At the rev-vdW-DF2//r²SCAN+rVV10 level, the reaction Zr* + 4 F* + 2 PMe3(g) → Zr vacancy + ZrF4(PMe3)2(g) at a top Zr atom (originally bonded to 6 F) on β-ZrF₄ (1̄11) facet (1.80 nm² cell) (remark: not checked against measurements) shows a total reaction energy per atom removed of 0.61 eV.

According to PW6B95-D3(BJ)//ωB97X-D3(BJ), the gas-phase reaction SiCl(CH3)3 + Si(OH)(CH3)(OSiH3)2 → Si(CH3)(OSiH3)2(OSi(CH3)3) + HCl (second reactant: a molecular model of a silanol beside a methyl; surface modeled: a low-k organosilicate) (remark: not checked against measurements) has an activation enthalpy at 298 K relative to the separated reactants on the singlet surface of 91.6 kJ/mol.

At the LAK on r²SCAN geometries level, an O atom (neighbours Ga at 1.92 Å (which has 4 O), Ga at 1.94 Å (4 O), Zn at 2.00 Å (4 O), In at 2.27 Å (5 O); 2.62 Å from the defect) at an O vacancy holding one H (charge +1; as H on metal; the missing O was bonded to 2 In, 1 Ga and 1 Zn; nearest metals Ga at 1.7 Å, In at 2.1 Å, In at 2.6 Å, Zn at 2.6 Å and Ga at 3.7 Å) in amorphous In-Ga-Zn oxide (In:Ga:Zn = 1:3:2) (remark: such values missed their lab check; a learned potential made the glass) shows a C_Q(¹⁷O) of -1.51 MHz and an asymmetry parameter η of the electric field gradient tensor of 0.55.

At the HISS level, interstitial Ca in diamond cubic Si (Fd-3m) (net spin 0 μB at charge +2 and 1 μB at charge +1) (remark: from an extrapolated curve; such barriers missed their lab check, and real ones can be far lower) shows a classical activation energy for electron capture at charge +2, from the CC diagram of 0.84 eV.

According to rev-vdW-DF2, transfer of one H atom from adsorbed cyclo[CH₂CH₂CH₂CH₂CH₂] to the surface, giving cyclo[CH₂CH₂CH₂CH₂CH]*, on the silicon-terminated (110) facet of Mo₃Si (remark: not checked against measurements) has a ΔE of reaction with adsorbates at infinite separation of 0.12 eV.

According to HSE06 on r²SCAN geometries, an O atom (bonded to 3 In and 1 Ga at 1.88 to 2.56 Å) in a-InGaO (In:Ga = 1:1) (defect-free, quenched sample 1) (remark: such values missed their lab check; a learned potential made the glass) has a C_Q(¹⁷O) of 4.19 MHz.

At the r2SCAN meta-GGA level, the V_Cu–S complex in CuAl₂ (I4/mcm, tetragonal) (S next to 5 Al and 1 Cu, one Al atom moved from its own site to a site of Cu) shows a S Bader charge of -1.74 e and a Bader atomic volume of sulfur of 23.0 Å^3.

At the PBEsol on HSE06 geometries level, a Mg–vacancy defect pair (MgHf–VO) in monoclinic HfO₂ (P2₁/c, monoclinic) (charge -1, spin 1/2, on the O site with 3 Hf at a mean 2.08 Å, about C1 symmetry, nucleus: Hf with 6 O at 2.04 to 2.23 Å, 3.39 Å from the atom with the most spin) shows a net spin within the atom's Voronoi cell of 0.236 electrons.

At the B2GP-PLYP-D3(BJ)//ωB97X-D3(BJ) level, the gas-phase dissociative ionization e⁻ + SbMe2(NHMe) → SbMe2 + NHMe⁺ (rearranged) + 2 e⁻ (remark: not checked against measurements) shows a 0 K thermochemical threshold energy of 8.44 eV.

According to rev-vdW-DF2, H₂O* on O-precovered Ru(0001), 11.8 O nm⁻² (1.02 nm² cell) (remark: the layer rearranges into a higher form than its reference, and a lower one may exist) has a net atoms-in-molecules (AIM) charge of the adsorbate of 0.13 e, a work function change upon adsorption, ΔΦ of -0.40 eV and a wavenumber of the stiffest harmonic adsorbate mode of 3571 1/cm.

According to DFT-LDA, wurtzite-structure AlN with 8.33% of its cation sites occupied by Y ((0001) film at 0% biaxial strain, one quasi-random Al44Y4N48 cell) (remark: the same calculation in r2SCAN+rVV10 missed its lab check) has an ε∞,⊥ of 4.76 and a high-frequency dielectric constant parallel to the c axis of 4.95.

At the PBEsol (partly with r²SCAN force constants) + T-matrix and Boltzmann transport level, V on Ga's site in ZnInGaO4 (R3m) (ordered model, charge +2, no free-carrier scattering, 1e20 defects/cm³, averaged over directions) (remark: the same calculation in r2SCAN missed its lab check on dopants that give free carriers; the defect's scattering is probably a little low; the real, disordered material conducts heat much less well) shows a lattice thermal conductivity at 300 K with defect scattering from force-constant changes only of 21.1 W/m·K.

At the r2SCAN meta-GGA level, the 180° ferroelectric domain wall parallel to (100) in the polar orthorhombic (Pca2_1) phase of ZrO₂ (with the tetragonal pattern kept and the polar layers in register, strained across the polar axis by 0% along a and +1.5% along b) (remark: not checked against measurements) shows a DW energy of 160.2 mJ/m², a barrier to translate the whole wall by one step with each O remaining in its original cation tetrahedron of 71.3 mJ/m² and a polarization step across the wall, oxygen staying in its cation tetrahedron of 97.7 μC cm⁻².

At the r²SCAN molecular dynamics level, one impact of a neutral 25 eV Ar atom on slab of Si₀.₅Ge₀.₅(100)-(2×1) with one Cl at each end of every surface dimer (incident along the normal, aimed at a point 0.1 Å from the middle of the widest gap between the top atoms, on a line that passes 1.85 Å from Ge 1.2 Å below the top and 0.23 Å from Ge 2.5 Å below the top, slab at 0 K, depths below the host's highest atom, negative above it) (remark: one trajectory, not a mean) shows a depth of the incident particle at 37.1 fs of -0.66 angstrom, a depth of the incident particle at 43.3 fs of -0.01 angstrom, a depth of the incident particle at 57.2 fs of 1.09 angstrom, a depth of the incident particle at 70.1 fs of 1.06 angstrom, a depth of the incident particle at 129.8 fs of -0.88 angstrom and a depth of the incident particle at 183.8 fs of -2.68 angstrom.

At the r2SCAN meta-GGA level, an In atom (bonded to 6 O at 2.15 to 2.28 Å) in amorphous In-Zn oxide (In:Zn = 1:1) (defect-free, quenched sample 1) (remark: such values missed their lab check, which had only other elements; a learned potential made the glass) shows a ¹¹⁵In NMR quadrupolar coupling parameter C_Q of 93 MHz and an asymmetry parameter η of the electric field gradient tensor of 0.87.

At the LDA on r²SCAN+rVV10 geometries level, Hf_Al at the 180° domain wall parallel to (213̄0) in hexagonal wurtzite AlN (an IDB* with a kink every 2½ cells, whose step moves those kinks, at +4% biaxial strain across the polar axis, charge +1, one defect per 83 Å² of wall) (remark: not checked against measurements) shows a clean-wall barrier for an equal wall area of 0.598 eV.

According to HSE06 ΔSCF, an O atom (bonded to 1 Si at 1.61 Å and 1 Hf at 1.94 Å with an angle of 135°; 2.8 Å from the defect's centre; 0.4 Å into the amorphous SiO2 from the interface) at an O vacancy (charge 0; 0.3 Å into the amorphous HfO2 from the interface) in a stack of a-HfO₂/a-SiO₂ stack (remark: atoms' shifts narrowly missed their lab check; one small model of the interface; includes this model's interface dipole) has an O 1s chemical shift from the average binding energy in the bulk-like region of the amorphous HfO₂ in the absence of the defect of 0.05 eV.

At the r²SCAN+rVV10//rev-vdW-DF2 level, the reaction CH3CH(CH3)NC(CH3)NC(CH3)2O* → CH3CH(CH3)NC(CH3)N* + CH3C(CH3)O* on Cu(111) (remark: the same calculation in rev-vdW-DF2 missed its lab check) shows an intrinsic activation energy of the surface step, from the adsorbed reactant of 0.83 eV.

At the r2SCAN meta-GGA level, diffusion of the pair of substitutional Cu and a vacancy on N sites along the Σ5 (310)[001] symmetric tilt grain boundary in rock-salt TiN (remark: not checked against measurements) shows a defect formation energy at the boundary minus that of the same defect in bulk TiN of -4.41 eV.

At the RPBE level, Si_ad on Si-terminated Ta₂Si(211) (CuAl₂ type) (ideal cut) (remark: not checked against measurements; another, rearranged cut of this plane is lower; this ideal face wouldn't be stable in equilibrium) shows an effective formation energy (stoichiometric bulk reference, 300 °C) of -0.48 eV.

According to r²SCAN+rVV10, the reaction MoO2Br* + H2 → MoHOBr(OH)* on amorphous Si3N4 with 4.3 NH2 and 4.3 NH per nm², carrying the product of N-H* + MoO2Br2 → N-MoO2Br* + HBr (1.16 nm² cell) (remark: one patch of a glass that a learned potential made; the precursor's own reaction is doubtful; the slab has a lower form) has a dTS(H–O) of the bond formed in the reaction of 1.12 angstrom, a dTS(Mo–H) of the bond formed in the reaction of 1.92 angstrom, a H-H separation in the transition state, bond broken in the reaction of 1.27 angstrom and a minimum possible magnitude of the transition state's imaginary frequency of 1179 1/cm.

At the DFT (PBEsol) level, the surface step with line direction [001] on the (110) plane of RuAl (Pm3̄m, cubic) (unreconstructed, one layer high, from the vicinal (320) surface with terraces 10.5 Å wide, second lowest-energy edge termination in PBEsol at midway chemical potentials, whose least coordinated atom is Ru with 8 neighbours, with 0.5 fewer Al atoms per period than the crystal and its terraces would have, for the Al atom with 13 neighbours within 3.09 Å) shows an outward displacement from the bulk position normal to the vicinal surface of -0.15 angstrom and a mean bond-length relaxation (d − d_bulk)/d_bulk of -1.8 %.

At the HSE06 + Boltzmann transport with a constant relaxation time level, petříčekite (CuSe₂) (r2SCAN structure, axes c < a < b) (remark: the same calculation in r2SCAN missed its lab check on Hall coefficients for a constant mean free path) shows a low-field Hall coefficient R0 for H ∥ a at T = 295 K of 1.65 ×10⁻¹⁰ m³/C, a normal Hall coefficient at 295 K (low field along b, negative for n-type conduction) of 2.27 ×10⁻¹⁰ m³/C, an ordinary Hall resistivity per unit field ρH/B at 295 K for weak B along c (negative for electron-like conduction) of 3.68 ×10⁻¹⁰ m³/C and a direction-averaged ordinary low-field Hall coefficient RH at 295 K (negative for electrons) of 2.53 ×10⁻¹⁰ m³/C.

According to r2SCAN meta-GGA, a Ge dangling bond (backed by three Ge) near the interface of GeO2 on Ge(001) (model 2) (0.2 Å into the Ge from interface 2, total charge 0, reaction: Ge• + H2 → Ge-H + H) (remark: one path at one site in one model; the released atom ends up bonded, not free; only H's modes are counted; not checked against measurements) has a ZPE correction to Ea,fwd with ordinary hydrogen (protium) of -0.160 eV, a ΔZPE of the forward barrier for D of -0.114 eV, a ΔZPE of the reverse barrier with hydrogen of -0.180 eV, a zero-point energy correction to the reverse barrier for deuterium of -0.128 eV, a zero-point energy contribution to ΔE of reaction, with hydrogen of 0.020 eV and a ΔE_ZPE (reaction, D) of 0.014 eV.

At the PBE0-D3(BJ) level, the gas-phase reaction [AlH2Cl]2 → 2 AlH2Cl (remark: not checked against measurements) shows a ΔH_diss(298 K) of 133.5 kJ/mol and an entropy of reaction, ΔS_rxn (T = 298 K, P = 1 bar) of 150 J/(mol K).

According to optB88-vdW//rev-vdW-DF2, the reaction Mo(CH2CHCH2)Cp(CO)2(g) → Mo(s) + CH2CCH2(g) + 5/2 C2H2(g) + 2 CO(g) + 1/2 H2(g) (remark: this method missed its lab check, putting depositions too far uphill) has a reaction energy (electronic) of 8.76 eV, a ΔrG at 200 °C, pi = 1 bar for every gas of 4.42 eV, a ΔrG at 300 °C, pi = 1 bar for every gas of 3.62 eV and a ΔrG at 400 °C, pi = 1 bar for every gas of 2.83 eV.

According to HSE06 hybrid DFT, interstitial Mo in 4H-SiC (P63mc) (net spin 1 μB at charge +1 and 0 μB at charge 0) (remark: such barriers missed their lab check, and real ones can be far lower) has a classical activation energy for electron capture at charge +1, from the CC diagram of 0.81 eV, a Marcus barrier height for electron trapping at the defect with charge +1 of 0.49 eV and a Marcus-theory energy barrier to hole capture, initial charge 0 of 1.52 eV.

At the r²SCAN ΔSCF on r²SCAN+rVV10 geometries level, a C atom (bonded to 3 H and C) of intact adsorbed Pt(MeCp)Me3 on bare CoSi₂(111) slab whose topmost trilayer is Si–Co–Si (coverage 0.91 per nm²) (remark: its lab check passed, but had no case like this) shows a binding energy of the C 1s photoemission line (zero at the Fermi level, calibrated using one measured line) of 285.24 eV.

At the PBE0-D3(BJ)//ωB97X-D3(BJ) level, gaseous GaH3(NHMe2) (name: (dimethylamine)trihydridogallium) (remark: not checked against measurements; the ion is at best metastable) shows a vertical photodetachment energy of the anion (loosely associated fragments) of 1.21 eV.

According to HSE06 on r²SCAN geometries, an O atom (bonded to 3 In; to 3 In and 1 Zn without the defect; 2.50 Å from the defect) at an O vacancy holding two H (charge +2; as one H on metal and a hydroxyl; the missing O was bonded to 1 In, 1 Ga and 2 Zn; nearest metals Ga at 1.8 Å, Zn at 2.1 Å, In at 2.5 Å, Zn at 2.9 Å and Zn at 3.5 Å) in non-crystalline In–Ga–Zn oxide with [In]:[Ga]:[Zn] = 4:2:3 (remark: such values missed their lab check; a learned potential made the glass) has a C_Q(¹⁷O) of 4.59 MHz.

At the CCSD(T)//ωB97X-D3(BJ) level, the gas-phase dissociation IrMe(CO) → IrMe + CO (remark: not checked against measurements; includes a large, rough spin-orbit shift) shows a BDE at 0 K of 2.23 eV.

According to r²SCAN ΔSCF on r²SCAN+rVV10 geometries, a C atom (in C2H6B; bonded to 3 H and B) of reacted BMe3 (split into C2H6B (on Ir) and CH3 (on Ir)) on clean Ir(111) surface (coverage 0.98 per nm²) (remark: its lab check passed, but had no case like this; other products may be lower) has a binding energy of the C 1s photoemission line (zero at the Fermi level, calibrated using one measured line) of 282.92 eV.